Relaxed structures from a DFT study of Ir on Co's site at the basal ⟨a⟩ edge dislocation in Co (P63/mmc)

They can include metastable forms and reference structures, such as a clean host or a free molecule. Learned potentials proposed many of the starting structures, and made any amorphous part.

The defect in the dipole's cell (Co743Ir, net moment 1233.8 μB), relaxed in RPBE with the first 506 atoms held:
744
Lattice="39.1538 0 0 0.0682 24.4975 2.1788 0 0 8.7151" pbc="T T T"
Co 9.427 5.296 0.511
Co 12.111 5.293 0.528
Co 4.012 5.225 0.642
Co 6.728 5.303 0.561
Co 14.832 5.261 0.603
Co 19.924 0.987 0.742
Co 1.569 1.085 0.725
Co 17.309 1.12 0.718
Co 4.181 1.202 0.7
Co 14.694 1.227 0.691
Co 6.795 1.272 0.68
Co 9.428 1.291 0.673
Co 12.07 1.279 0.676
Co 25.227 4.828 0.71
Co 27.77 4.785 0.712
Co 30.311 4.782 0.713
Co 32.853 4.818 0.712
Co 22.678 4.904 0.705
Co 35.397 4.888 0.71
Co 20.113 5.01 0.694
Co 37.952 4.985 0.704
Co 1.378 5.101 0.686
Co 17.511 5.135 0.667
Co 27.724 0.73 0.791
Co 25.126 0.775 0.777
Co 22.529 0.862 0.76
Co 5.88 9.446 0.857
Co 10.704 9.447 0.927
Co 8.297 9.457 0.914
Co 13.114 9.45 0.887
Co 8.098 3.301 1.234
Co 10.758 3.294 1.22
Co 2.815 3.167 1.345
Co 16.056 3.208 1.316
Co 5.452 3.277 1.287
Co 13.414 3.287 1.257
Co 29.032 2.748 1.447
Co 23.881 2.838 1.432
Co 26.457 2.773 1.443
Co 31.605 2.765 1.446
Co 34.178 2.823 1.438
Co 21.295 2.939 1.408
Co 36.756 2.914 1.421
Co 0.197 3.033 1.391
Co 18.688 3.068 1.37
Co 26.546 6.84 1.409
Co 29.05 6.818 1.407
Co 31.555 6.834 1.409
Co 24.046 6.899 1.417
Co 34.058 6.886 1.416
Co 21.556 6.989 1.432
Co 36.555 6.968 1.428
Co 39.034 7.077 1.449
Co 24.162 10.996 1.392
Co 21.711 11.099 1.433
Co 21.816 15.221 1.413
Co 19.091 7.109 1.463
Co 2.326 7.209 1.496
Co 16.668 7.256 1.538
Co 19.27 11.233 1.478
Co 16.831 11.371 1.524
Co 19.377 15.364 1.459
Co 16.923 15.485 1.489
Co 7.018 15.61 1.521
Co 9.498 15.634 1.53
Co 11.977 15.621 1.527
Co 14.454 15.571 1.511
Co 4.726 7.351 1.606
Co 4.603 11.448 1.552
Co 7.053 11.51 1.598
Co 9.497 11.519 1.625
Co 11.937 11.513 1.614
Co 14.385 11.471 1.573
Co 7.105 7.394 1.748
Co 14.284 7.38 1.679
Co 9.499 7.357 1.81
Co 11.901 7.366 1.789
Co 8.084 5.301 2.708
Co 10.768 5.293 2.689
Co 13.466 5.29 2.739
Co 2.685 5.163 2.847
Co 16.184 5.202 2.819
Co 5.364 5.279 2.782
Co 24.104 8.946 2.848
Co 26.58 8.887 2.831
Co 24.179 13.047 2.793
Co 21.736 13.16 2.842
Co 21.909 17.282 2.842
Co 23.828 0.813 2.948
Co 21.228 0.921 2.93
Co 0.264 1.021 2.915
Co 2.875 1.147 2.892
Co 18.617 1.054 2.909
Co 5.487 1.244 2.867
Co 16.001 1.18 2.883
Co 8.109 1.286 2.854
Co 10.75 1.288 2.852
Co 13.384 1.26 2.861
Co 26.499 4.802 2.89
Co 29.041 4.779 2.891
Co 31.582 4.795 2.891
Co 34.124 4.849 2.89
Co 23.953 4.862 2.887
Co 36.673 4.933 2.886
Co 0.084 5.042 2.875
Co 21.398 4.954 2.88
Co 18.818 5.07 2.862
Co 21.639 9.041 2.872
Co 19.189 9.169 2.905
Co 2.234 9.27 2.934
Co 19.297 13.301 2.887
Co 16.854 13.429 2.932
Co 19.474 17.422 2.902
Co 17 17.535 2.927
Co 14.507 17.618 2.94
Co 6.996 17.656 2.944
Co 9.501 17.681 2.947
Co 12.005 17.668 2.946
Co 17.234 21.588 2.938
Co 4.356 21.657 2.92
Co 6.929 21.723 2.91
Co 12.077 21.736 2.91
Co 14.652 21.68 2.919
Co 9.502 21.751 2.907
Co 26.424 0.747 2.964
Co 16.754 9.315 2.956
Co 4.665 9.403 2.997
Co 14.325 9.43 3.032
Co 4.591 13.5 2.958
Co 14.402 13.522 2.971
Co 7.047 13.562 2.987
Co 9.499 13.581 2.998
Co 11.949 13.57 2.994
Co 22.46 21.324 3.022
Co 19.834 21.465 2.972
Co 9.501 9.449 3.107
Co 7.091 9.462 3.068
Co 11.908 9.45 3.091
Co 6.774 3.299 3.437
Co 9.428 3.297 3.399
Co 12.088 3.293 3.412
Co 1.503 3.099 3.549
Co 17.375 3.14 3.523
Co 4.133 3.23 3.496
Co 14.736 3.26 3.465
Co 25.169 2.801 3.617
Co 27.744 2.755 3.625
Co 30.319 2.752 3.626
Co 32.892 2.789 3.622
Co 22.59 2.884 3.6
Co 35.466 2.864 3.609
Co 19.995 3.001 3.57
Co 38.051 2.971 3.586
Co 27.798 6.824 3.586
Co 30.302 6.821 3.586
Co 22.799 6.94 3.602
Co 25.295 6.865 3.591
Co 32.807 6.855 3.591
Co 35.308 6.923 3.6
Co 20.319 7.046 3.622
Co 37.798 7.02 3.615
Co 1.109 7.141 3.646
Co 22.936 11.042 3.591
Co 25.389 10.961 3.555
Co 20.49 11.164 3.634
Co 23.031 15.149 3.56
Co 20.598 15.294 3.617
Co 15.861 19.616 3.647
Co 5.689 19.667 3.643
Co 8.231 19.712 3.642
Co 10.772 19.718 3.642
Co 13.314 19.685 3.644
Co 21.213 23.411 3.63
Co 18.601 23.545 3.607
Co 3.012 23.633 3.595
Co 5.606 23.722 3.579
Co 13.402 23.739 3.573
Co 15.998 23.662 3.589
Co 8.2 23.768 3.565
Co 10.802 23.773 3.561
Co 17.873 7.18 3.671
Co 3.531 7.281 3.721
Co 18.051 11.304 3.68
Co 3.38 11.396 3.708
Co 15.61 11.429 3.727
Co 18.152 15.428 3.654
Co 15.69 15.533 3.68
Co 5.779 15.585 3.692
Co 8.258 15.627 3.706
Co 10.738 15.632 3.709
Co 13.216 15.601 3.699
Co 23.664 19.266 3.73
Co 21.01 19.397 3.677
Co 18.421 19.517 3.656
Co 23.829 23.294 3.657
Co 15.473 7.331 3.782
Co 5.828 11.487 3.755
Co 8.277 11.519 3.794
Co 10.717 11.517 3.803
Co 13.16 11.499 3.775
Co 5.916 7.396 3.861
Co 13.095 7.382 3.925
Co 8.299 7.373 3.97
Co 10.701 7.354 3.988
Co 6.728 5.302 4.919
Co 9.427 5.296 4.868
Co 12.111 5.294 4.886
Co 14.694 1.227 5.049
Co 6.795 1.272 5.037
Co 9.428 1.291 5.031
Co 12.07 1.279 5.034
Co 1.378 5.101 5.043
Co 17.511 5.135 5.024
Co 4.011 5.226 4.999
Co 14.831 5.261 4.96
Co 25.342 8.911 5.017
Co 27.82 8.871 5.004
Co 22.87 8.989 5.038
Co 22.956 13.097 4.997
Co 20.517 13.23 5.044
Co 23.109 17.205 4.966
Co 27.724 0.73 5.149
Co 25.126 0.775 5.135
Co 22.529 0.862 5.118
Co 19.924 0.987 5.099
Co 1.569 1.085 5.083
Co 17.309 1.12 5.075
Co 4.181 1.202 5.058
Co 25.227 4.828 5.067
Co 27.77 4.785 5.07
Co 30.311 4.782 5.07
Co 32.853 4.818 5.07
Co 22.678 4.904 5.063
Co 35.397 4.888 5.068
Co 20.113 5.01 5.052
Co 37.952 4.985 5.061
Co 20.412 9.102 5.065
Co 1.014 9.201 5.09
Co 17.97 9.241 5.106
Co 3.45 9.34 5.14
Co 18.077 13.368 5.088
Co 15.628 13.481 5.131
Co 20.697 17.355 5.057
Co 18.241 17.482 5.096
Co 5.744 17.63 5.119
Co 13.257 17.647 5.123
Co 15.755 17.58 5.113
Co 8.248 17.673 5.125
Co 10.753 17.679 5.126
Co 18.531 21.53 5.132
Co 15.941 21.639 5.106
Co 5.642 21.695 5.093
Co 8.215 21.742 5.087
Co 10.789 21.749 5.087
Co 13.364 21.713 5.092
Co 5.88 9.446 5.214
Co 15.539 9.382 5.171
Co 13.114 9.45 5.245
Co 5.819 13.536 5.153
Co 8.274 13.576 5.174
Co 10.724 13.579 5.176
Co 13.175 13.552 5.164
Co 23.78 21.263 5.231
Co 21.144 21.395 5.174
Co 10.704 9.447 5.285
Co 8.297 9.457 5.272
Co 5.452 3.278 5.645
Co 8.099 3.301 5.591
Co 10.759 3.294 5.577
Co 13.414 3.287 5.615
Co 0.197 3.033 5.748
Co 18.688 3.068 5.727
Co 2.815 3.167 5.703
Co 16.056 3.208 5.674
Co 24.162 10.996 5.749
Co 6.902 23.75 5.75
Co 9.5 23.775 5.739
Co 12.103 23.761 5.744
Co 29.031 2.748 5.805
Co 23.881 2.838 5.789
Co 26.457 2.773 5.801
Co 31.605 2.765 5.803
Co 34.178 2.823 5.795
Co 21.295 2.939 5.766
Co 36.756 2.914 5.778
Co 26.546 6.84 5.767
Co 29.05 6.818 5.765
Co 31.555 6.834 5.767
Co 24.046 6.899 5.774
Co 34.058 6.886 5.774
Co 21.556 6.989 5.789
Co 36.555 6.968 5.786
Co 19.091 7.109 5.82
Co 39.034 7.077 5.806
Co 21.711 11.099 5.791
Co 19.27 11.233 5.835
Co 21.816 15.221 5.771
Co 19.377 15.364 5.816
Co 16.923 15.485 5.847
Co 19.71 19.459 5.843
Co 4.416 19.633 5.823
Co 17.138 19.57 5.829
Co 6.96 19.694 5.821
Co 9.501 19.72 5.82
Co 12.043 19.706 5.822
Co 14.587 19.655 5.824
Co 22.522 23.348 5.822
Co 25.137 23.254 5.847
Co 19.906 23.478 5.797
Co 17.298 23.608 5.777
Co 4.309 23.683 5.766
Co 14.7 23.706 5.76
Co 2.326 7.209 5.854
Co 16.668 7.256 5.895
Co 4.603 11.448 5.91
Co 16.831 11.371 5.882
Co 14.385 11.471 5.93
Co 7.018 15.61 5.879
Co 9.498 15.634 5.888
Co 11.977 15.621 5.884
Co 14.454 15.571 5.869
Co 22.325 19.331 5.877
Co 4.726 7.352 5.964
Co 14.284 7.38 6.036
Co 7.053 11.51 5.956
Co 9.497 11.519 5.982
Co 11.937 11.513 5.972
Co 7.105 7.393 6.106
Co 11.901 7.366 6.147
Co 9.498 7.357 6.167
Co 10.768 5.293 7.047
Co 5.364 5.28 7.14
Co 8.084 5.301 7.065
Co 13.467 5.29 7.097
Co 2.875 1.147 7.249
Co 5.487 1.244 7.225
Co 16.001 1.18 7.24
Co 8.109 1.286 7.211
Co 10.75 1.288 7.21
Co 13.385 1.26 7.218
Co 26.499 4.802 7.247
Co 29.041 4.779 7.249
Co 31.582 4.795 7.249
Co 34.124 4.849 7.248
Co 23.953 4.862 7.244
Co 36.673 4.933 7.244
Co 0.084 5.042 7.233
Co 21.398 4.954 7.237
Co 18.818 5.07 7.22
Co 2.685 5.163 7.205
Co 16.184 5.202 7.176
Co 24.104 8.946 7.205
Co 26.58 8.887 7.188
Co 21.639 9.041 7.229
Co 24.179 13.047 7.151
Co 21.736 13.16 7.199
Co 19.297 13.3 7.245
Co 21.909 17.282 7.2
Co 26.424 0.747 7.322
Co 23.828 0.813 7.305
Co 21.228 0.921 7.288
Co 0.264 1.021 7.273
Co 18.617 1.054 7.266
Co 19.189 9.169 7.262
Co 2.234 9.27 7.291
Co 16.754 9.314 7.314
Co 16.854 13.429 7.289
Co 4.591 13.5 7.315
Co 14.402 13.522 7.328
Co 7.047 13.562 7.345
Co 19.474 17.422 7.259
Co 17.001 17.535 7.285
Co 14.507 17.618 7.297
Co 6.996 17.656 7.302
Co 9.501 17.681 7.305
Co 12.005 17.668 7.304
Co 19.834 21.465 7.33
Co 17.234 21.588 7.296
Co 4.356 21.658 7.278
Co 6.929 21.723 7.268
Co 12.077 21.736 7.267
Co 14.652 21.68 7.276
Co 9.502 21.751 7.265
Co 4.665 9.403 7.354
Co 14.325 9.43 7.389
Co 7.091 9.461 7.426
Co 11.908 9.45 7.449
Co 9.499 13.581 7.356
Co 11.949 13.57 7.351
Co 22.461 21.324 7.38
Co 9.501 9.449 7.464
Co 6.773 3.299 7.794
Co 9.428 3.296 7.756
Co 12.088 3.293 7.769
Co 14.736 3.26 7.823
Co 19.995 3.001 7.927
Co 38.051 2.971 7.944
Co 1.503 3.099 7.906
Co 17.375 3.14 7.881
Co 4.133 3.23 7.853
Co 27.798 6.824 7.944
Co 30.302 6.821 7.944
Co 25.295 6.865 7.948
Co 32.807 6.855 7.948
Co 22.936 11.042 7.948
Co 25.389 10.961 7.912
Co 23.031 15.149 7.917
Co 5.605 23.722 7.937
Co 13.402 23.739 7.93
Co 15.998 23.662 7.947
Co 8.2 23.768 7.922
Co 10.802 23.773 7.919
Co 25.169 2.801 7.975
Co 27.744 2.755 7.982
Co 30.319 2.752 7.983
Co 32.892 2.789 7.979
Co 22.59 2.884 7.958
Co 35.466 2.864 7.967
Co 22.799 6.94 7.959
Co 35.308 6.923 7.958
Co 20.319 7.046 7.98
Co 37.798 7.02 7.973
Co 1.109 7.141 8.003
Co 17.873 7.18 8.028
Co 20.49 11.164 7.992
Co 18.051 11.304 8.037
Co 20.598 15.294 7.975
Co 18.152 15.428 8.011
Co 15.69 15.532 8.037
Co 5.779 15.585 8.049
Co 21.01 19.397 8.035
Co 18.421 19.517 8.013
Co 15.861 19.616 8.005
Co 5.689 19.667 8
Co 8.231 19.712 7.999
Co 10.772 19.718 8
Co 13.314 19.685 8.001
Co 23.829 23.294 8.014
Co 21.214 23.411 7.987
Co 18.601 23.545 7.965
Co 3.012 23.633 7.953
Co 3.531 7.281 8.078
Co 15.473 7.33 8.139
Co 3.38 11.396 8.066
Co 15.61 11.429 8.085
Co 5.828 11.487 8.112
Co 13.16 11.5 8.132
Co 8.258 15.627 8.063
Co 10.738 15.632 8.067
Co 13.216 15.601 8.056
Co 23.664 19.265 8.088
Co 5.916 7.397 8.218
Co 8.276 11.519 8.152
Co 10.717 11.517 8.16
Co 8.298 7.372 8.327
Co 10.701 7.354 8.346
Co 13.095 7.382 8.282
Co 23.109 17.205 9.323
Co 25.342 8.911 9.374
Co 27.82 8.871 9.362
Co 22.87 8.989 9.395
Co 20.412 9.102 9.423
Co 1.014 9.201 9.448
Co 22.956 13.097 9.354
Co 20.517 13.23 9.401
Co 18.077 13.368 9.446
Co 20.697 17.355 9.415
Co 5.642 21.695 9.45
Co 8.215 21.742 9.444
Co 10.789 21.749 9.444
Co 13.364 21.713 9.449
Co 17.97 9.241 9.464
Co 3.45 9.34 9.498
Co 15.539 9.382 9.529
Co 5.819 13.536 9.511
Co 15.628 13.481 9.489
Co 8.274 13.576 9.531
Co 10.724 13.579 9.534
Co 13.175 13.551 9.521
Co 18.241 17.482 9.453
Co 5.744 17.63 9.477
Co 13.257 17.647 9.48
Co 15.755 17.58 9.471
Co 8.248 17.673 9.482
Co 10.753 17.679 9.484
Co 21.144 21.395 9.532
Co 18.531 21.53 9.49
Co 15.941 21.639 9.463
Co 23.78 21.263 9.588
Co 17.298 23.608 10.134
Co 4.309 23.683 10.124
Co 6.902 23.75 10.108
Co 14.7 23.706 10.117
Co 9.5 23.776 10.097
Co 12.103 23.761 10.102
Co 22.325 19.33 10.234
Co 19.71 19.459 10.2
Co 4.416 19.632 10.18
Co 17.138 19.57 10.187
Co 6.96 19.694 10.178
Co 9.501 19.72 10.178
Co 12.043 19.706 10.179
Co 14.587 19.655 10.181
Co 22.522 23.348 10.18
Co 25.137 23.254 10.204
Co 19.906 23.478 10.154
Co 38.118 0.96 0.745
Co 30.326 0.729 0.792
Co 32.923 0.763 0.778
Co 35.519 0.846 0.763
Co 24.243 15.087 1.343
Co 26.614 10.936 1.365
Co 29.064 10.915 1.358
Co 31.516 10.926 1.364
Co 33.973 10.978 1.389
Co 36.427 11.072 1.426
Co 36.345 15.184 1.403
Co 38.78 15.33 1.45
Co 38.873 11.197 1.465
Co 2.16 11.332 1.507
Co 2.077 15.453 1.481
Co 4.543 15.549 1.503
Co 29.027 17.145 2.548
Co 26.653 17.125 2.584
Co 31.373 17.074 2.596
Co 26.625 12.989 2.749
Co 29.064 12.973 2.731
Co 24.289 17.136 2.714
Ir 33.827 17.187 2.726
Co 29.059 8.863 2.824
Co 31.539 8.878 2.831
Co 34.018 8.93 2.847
Co 31.507 12.978 2.751
Co 33.962 13.029 2.793
Co 36.41 13.13 2.836
Co 36.305 17.249 2.839
Co 36.818 0.9 2.934
Co 36.489 9.017 2.867
Co 38.946 9.134 2.894
Co 38.851 13.263 2.877
Co 2.14 13.395 2.917
Co 38.707 17.391 2.894
Co 2.012 17.506 2.92
Co 4.498 17.596 2.935
Co 1.779 21.559 2.938
Co 29.026 0.722 2.972
Co 31.626 0.741 2.965
Co 34.22 0.798 2.951
Co 35.728 21.326 3.01
Co 38.34 21.441 2.968
Co 25.102 21.222 3.082
Co 27.756 21.203 3.13
Co 30.425 21.191 3.128
Co 33.07 21.232 3.081
Co 27.861 15.047 3.439
Co 30.263 15.028 3.444
Co 27.839 10.921 3.539
Co 30.289 10.915 3.538
Co 32.682 15.027 3.49
Co 25.454 15.053 3.486
Co 32.743 10.947 3.554
Co 35.201 11.021 3.586
Co 37.652 11.132 3.625
Co 35.134 15.119 3.56
Co 37.566 15.259 3.611
Co 0.852 15.394 3.646
Co 3.147 19.59 3.646
Co 36.966 23.395 3.635
Co 0.415 23.514 3.613
Co 0.94 11.265 3.665
Co 3.309 15.505 3.672
Co 37.171 19.379 3.674
Co 0.594 19.489 3.653
Co 26.449 23.227 3.675
Co 29.09 23.205 3.679
Co 31.724 23.224 3.675
Co 34.351 23.284 3.658
Co 26.391 19.207 3.813
Co 29.092 19.202 3.843
Co 31.819 19.169 3.79
Co 34.545 19.339 3.75
Co 27.855 17.139 4.736
Co 30.245 17.126 4.746
Co 25.479 17.112 4.818
Co 25.403 13.01 4.948
Co 27.847 12.979 4.915
Co 30.285 12.968 4.917
Co 32.611 17.058 4.894
Co 30.298 8.866 5.005
Co 32.778 8.9 5.017
Co 35.255 8.969 5.035
Co 32.733 12.993 4.952
Co 35.186 13.07 4.995
Co 37.628 13.197 5.036
Co 35.045 17.206 4.987
Co 37.467 17.327 5.048
Co 30.326 0.726 5.147
Co 32.924 0.765 5.136
Co 35.518 0.844 5.122
Co 38.118 0.959 5.103
Co 37.719 9.072 5.058
Co 0.916 13.332 5.076
Co 3.364 13.451 5.117
Co 0.768 17.452 5.089
Co 3.249 17.554 5.107
Co 0.483 21.501 5.131
Co 3.069 21.612 5.106
Co 34.391 21.268 5.243
Co 37.029 21.376 5.169
Co 26.425 21.207 5.289
Co 29.086 21.2 5.312
Co 31.75 21.187 5.279
Co 26.66 15.044 5.637
Co 29.063 15.044 5.613
Co 31.469 15.018 5.646
Co 26.614 10.935 5.723
Co 29.063 10.914 5.717
Co 31.515 10.925 5.723
Co 33.973 10.978 5.746
Co 24.242 15.087 5.701
Co 33.906 15.065 5.7
Co 36.428 11.07 5.783
Co 38.873 11.198 5.823
Co 36.337 15.2 5.758
Co 38.778 15.331 5.808
Co 2.076 15.453 5.839
Co 38.458 19.432 5.841
Co 1.87 19.542 5.827
Co 33.032 23.244 5.845
Co 35.659 23.334 5.824
Co 38.267 23.45 5.803
Co 1.715 23.576 5.783
Co 2.16 11.332 5.865
Co 4.542 15.549 5.861
Co 33.151 19.199 5.946
Co 35.854 19.32 5.879
Co 27.768 23.213 5.857
Co 30.411 23.207 5.856
Co 25.027 19.219 5.952
Co 27.74 19.206 6.014
Co 30.436 19.197 6.001
Co 26.668 17.125 6.941
Co 29.06 17.141 6.908
Co 31.451 17.111 6.972
Co 26.627 12.989 7.107
Co 29.067 12.976 7.09
Co 31.51 12.974 7.113
Co 24.294 17.137 7.071
Co 33.848 17.11 7.081
Co 29.058 8.863 7.182
Co 31.538 8.877 7.189
Co 34.018 8.929 7.204
Co 36.489 9.017 7.225
Co 33.959 13.024 7.152
Co 36.409 13.131 7.191
Co 38.849 13.266 7.235
Co 36.257 17.258 7.18
Co 38.69 17.391 7.25
Co 29.024 0.725 7.329
Co 31.624 0.74 7.321
Co 34.221 0.799 7.306
Co 36.818 0.9 7.29
Co 38.946 9.134 7.251
Co 2.139 13.395 7.275
Co 2.006 17.506 7.277
Co 4.496 17.596 7.292
Co 38.335 21.436 7.328
Co 1.778 21.559 7.296
Co 25.101 21.223 7.439
Co 33.068 21.208 7.439
Co 35.715 21.31 7.378
Co 27.753 21.205 7.485
Co 30.411 21.201 7.477
Co 27.865 15.048 7.797
Co 30.269 15.038 7.798
Co 32.687 15.043 7.843
Co 25.455 15.053 7.843
Co 27.839 10.922 7.897
Co 30.289 10.915 7.896
Co 32.744 10.944 7.911
Co 35.201 11.019 7.942
Co 35.124 15.116 7.901
Co 37.651 11.132 7.982
Co 0.94 11.265 8.022
Co 37.556 15.264 7.964
Co 0.848 15.395 8.003
Co 3.308 15.505 8.029
Co 37.158 19.369 8.035
Co 0.59 19.487 8.011
Co 3.146 19.59 8.003
Co 26.449 23.228 8.032
Co 29.089 23.209 8.038
Co 31.726 23.223 8.03
Co 34.345 23.281 8.01
Co 36.961 23.387 7.992
Co 0.414 23.513 7.971
Co 34.512 19.248 8.071
Co 26.388 19.206 8.168
Co 29.077 19.205 8.198
Co 31.759 19.206 8.157
Co 27.86 17.141 9.09
Co 30.256 17.129 9.099
Co 25.48 17.112 9.174
Co 32.644 17.123 9.169
Co 25.403 13.01 9.306
Co 27.847 12.982 9.272
Co 30.285 12.973 9.275
Co 32.734 12.991 9.307
Co 35.188 13.069 9.349
Co 35.074 17.166 9.272
Co 30.299 8.866 9.363
Co 32.779 8.899 9.375
Co 35.255 8.97 9.393
Co 37.719 9.072 9.415
Co 37.63 13.197 9.392
Co 0.918 13.332 9.433
Co 37.474 17.326 9.404
Co 0.77 17.451 9.444
Co 3.365 13.452 9.474
Co 3.25 17.554 9.464
Co 37.029 21.367 9.529
Co 0.482 21.499 9.488
Co 3.069 21.612 9.464
Co 26.425 21.208 9.646
Co 31.727 21.22 9.637
Co 34.405 21.263 9.579
Co 29.084 21.204 9.67
Co 26.663 15.045 9.993
Co 29.07 15.048 9.97
Co 31.481 15.027 9.988
Co 33.909 15.058 10.036
Co 1.714 23.575 10.14
Co 35.836 19.301 10.232
Co 38.455 19.429 10.197
Co 1.87 19.541 10.185
Co 27.766 23.214 10.215
Co 30.404 23.215 10.219
Co 33.04 23.247 10.201
Co 35.657 23.338 10.179
Co 38.265 23.449 10.158
Co 25.027 19.218 10.31
Co 33.123 19.298 10.253
Co 27.736 19.207 10.372
Co 30.415 19.201 10.368
